Simulation summary

Crystal & Space group & Functional & Result \\
\hline
monoclinic SrNi2(PO4)2·2H2O & C2/m & r2SCAN+U & Ni NQCC (absolute value) 4.68 MHz; Ni NQR frequency ν_NQR (highest line) 2.48 MHz; zz component of the P electric-field-gradient tensor in its principal axis system 1.44 ×10²¹ V/m²; EFG asymmetry parameter η at the P site 0.70 \\
KPaS2 & R-3m & r2SCAN+rVV10 & reflectivity for light of wavelength 450 nm 12 %; reflectivity for light of wavelength 550 nm 17 %; reflectivity for light of wavelength 633 nm 31 %; reflectivity for light of wavelength 650 nm 32 % \\
Cs3RbZn2Sn2 & Pm & r2SCAN meta-GGA & Cs 5p electron count per atom (filled states) 6.0; occupied Cs 5p band centre relative to the VBM -10.23 eV; Rb 4p electron count per atom (filled states) 6.0; occupied Rb 4p band centre relative to the VBM -12.81 eV; Zn 3d electron count per atom (filled states) 10; occupied Zn 3d band centre relative to the VBM -7.12 eV \\
Ba6La2Ga4O15 & Cc & r2SCAN meta-GGA & computed minimum direct energy gap 4.29 eV \\
triclinic ReSeS & P-1 & r2SCAN + SOC & spin splitting of the valence band 0.00 meV; VB spin-splitting coefficient α 0.00 eV Å; conduction-band spin splitting 0.00 meV; conduction-band spin-splitting coefficient α 0.00 eV Å \\
orthorhombic MgBa2SbAs & Cmc2_1 & r2SCAN+rVV10 & shear elastic modulus 18.9 GPa; modulus of elasticity 47.9 GPa; Poisson ratio (ν) 0.26; mass density 4.73 g/cc; bulk modulus B 32.7 GPa; universal elastic anisotropy index 1.0 \\
triclinic C26H32CaN2O14P2 & P-1 & r2SCAN+rVV10 shifted to the HSE06 gap & photon energy at which the direct absorption coefficient reaches 1 μm⁻¹ 4.07 eV; computed optical absorption onset relative to Eg 0.49 eV; photon energy at which the direct absorption coefficient reaches 10 μm⁻¹ 4.30 eV; α_direct at λ = 589 nm 0.00 per μm; ideal solar cell efficiency for a 0.5 μm thick absorber with direct absorption only 0.3 % \\
monoclinic Sn2PtSc2 & C2/m & r2SCAN meta-GGA & bulk modulus K 96 GPa \\
tetragonal Pd2Ca5Si & I4/mcm & r2SCAN meta-GGA & elastic modulus c11 70.5 GPa; elastic modulus c12 31.7 GPa; elastic modulus c13 31.7 GPa; elastic modulus c33 53.2 GPa; elastic modulus c44 24.0 GPa; elastic modulus c66 24.6 GPa \\
NiInIO6 & P42nm & r2SCAN meta-GGA & In NQCC (absolute value) 75.1 MHz; In NQR frequency ν_NQR (highest line) 12.5 MHz; zz component of the I electric-field-gradient tensor in its principal axis system 1.61 ×10²¹ V/m²; EFG asymmetry parameter η at the I site 0.75; I NQCC (absolute value) 26.7 MHz; I NQR frequency ν_NQR (highest line) 7.37 MHz \\
monoclinic Pu2Br2F3 & C2/m & r2SCAN meta-GGA & electron DOS mass mde 20 m₀; 300 K effective density of conduction-band states NC 2.3e+21 cm⁻³; separation between the lowest conduction band and the next one of the same spin 0.00 eV; effective mass of a hole (m*h) 17 m₀; valence band DOS mass 16 m₀; effective density of states at the valence band edge at 300 K 1.6e+21 cm⁻³ \\
monoclinic Al2Mg4La3 & C2/m & r2SCAN meta-GGA & DOS at the Fermi level 0.71 per eV per atom \\
trigonal Zn10Cu6Ir & P-31m & r2SCAN meta-GGA & mean atomic volume 13 A^3/atom \\
tetragonal TcRb2OCl5 & I4mm & r2SCAN + SOC & Eg (r2SCAN+SOC) 0.77 eV \\
trigonal MnMgPbBr6 & P-31c & r2SCAN+U+rVV10 & electron DOS mass mde 1.5 m₀; 300 K effective density of conduction-band states NC 4.6e+19 cm⁻³; separation between the lowest conduction band and the next one of the same spin 0.12 eV; effective mass of a hole (m*h) 2.0 m₀; valence band DOS mass 2.7 m₀; effective density of states at the valence band edge at 300 K 1.1e+20 cm⁻³ \\
tetragonal In6RhCa & P4/mmm & r2SCAN meta-GGA & ε2 at 3 eV excluding the intraband (Drude) term 13; ε2 at 5 eV excluding the intraband (Drude) term 5.0 \\